Simulation summary

Formula & Symmetry & Functional & Electron band mass [m₀] \\
\hline
MgLaLuO$_{4}$ & I4mm & DFT (LDA) & 0.53 \\